Simulation summary

[hybrid DFT (HSE06)] beta-silicon nitride, Si-on-N antisite paired with Ti replacing Si, charge 0, spin 1/2, on the N site with 3 Si at a mean 1.73 Å, about Cs symmetry, nucleus: Si with 3 N at 1.78 to 1.79 Å, 2.5 Å from the atom with the most spin (remark: the isotropic part lacks core polarization): isotropic ²⁹Si hyperfine coupling a = 73.5 MHz, axial ²⁹Si hyperfine coupling b (A∥ = a + 2b) = 1.85 MHz
[harmonic transition-state theory on RPBE//rev-vdW-DF2] decomposition of surface-bound SiH2I2 to surface-bound SiH2I and I on Si-terminated PtSi(011) (b < a < c) bearing an Pt precoverage of 17.7 per nm², 1.58 nm² cell (remark: the surface itself rearranges; an adsorbed state may be short-lived; the saddle is mainly another motion than the bond's breaking; further bonds break past the saddle): log10 of the backward rate constant in s⁻¹ (300 °C, per site at unit coverages) = -3.3
[DFT (PBEsol)] single Au adatom at an A step (with a square microfacet) of Zr(0001): distance to the nearest Zr atom (at the step's foot) = 2.77 Å, magnitude of its Hirshfeld spin moment (at the step's foot) = 0.00 μB
[rev-vdW-DF2] CCO adsorbed on Rh(111) already carrying 3.0 CHC adsorbates per square nanometre, 1.01 nm² cell: shortest bond from adsorbate C to surface Rh = 1.96 Å, C-C bond length within the adsorbate = 1.39 Å, C-O bond length within the adsorbate = 1.19 Å
[PW6B95-D3(BJ)//ωB97X-D3(BJ)] addition channel of the gas-phase WOCl4 + HCOOH reaction leading to W(HCOO)(OH)Cl4 (remark: not checked against measurements): reaction enthalpy at 298 K = 30.0 kJ/mol
[DFT (r2SCAN)] ordered Hf0.5Zr0.5O2 (Pc), N replacing O paired with Si replacing Hf, polar orthorhombic phase, Hf and Zr in alternate (001) planes, charge +3, at a 3-fold site of O, C1 symmetry, atom: the defect's N, with 2 O and 1 Si as neighbours: on-site force constant (stiffest axis, with all other atoms held) = 33.5 eV/Å², on-site force constant (middle axis, with all other atoms held) = 18.5 eV/Å², on-site force constant (softest axis, with all other atoms held) = 16.3 eV/Å²
[harmonic transition-state theory on r2SCAN+rVV10//rev-vdW-DF2] surface reaction CH3CH2CHC* → CH3CHCHC* + H* over η2-CuAl(001) (Al/Cu termination, b < c < a setting) (remark: the same calculation in rev-vdW-DF2 missed its lab check on barriers): log10 of the forward rate constant in s⁻¹ (200 °C) = 1.1, log10 of the forward rate constant in s⁻¹ (300 °C) = 3.1, log10 of the forward rate constant in s⁻¹ (400 °C) = 4.5, log10 of the backward rate constant in s⁻¹ (300 °C, per site at unit coverages) = 4.2
[rev-vdW-DF2] reaction Ir(Me-amd)(CO)2* → Ir(CO)2* + Me-amd* on Ir(111) precovered with 1.9 Me-amd per nm², 1.61 nm² cell, Me-amd: N,N'-dimethylacetamidinate (remark: this method missed its lab check on clean surfaces' barriers; DFT didn't follow the whole path): activation barrier from the adsorbed reactant = 0.31 eV, energy of the transition state relative to the gas-phase reactant = -2.81 eV, energy of the transition state less that on the clean surface, both relative to the gas = 0.27 eV